Simulation summary

## amorphous In-Ga oxide (In:Ga = 1:2)
r²SCAN results
remark: a learned potential made the glass; this method's gaps are too narrow, to judge by measurements; larger cells give narrower gaps
computed gap with tail states: 1.85 eV